DFT results

SevenNet-l3i5 (machine-learned potential) predicts that CoCuAg2 [P4/mmm, #123] has a bulk modulus of 141 GPa.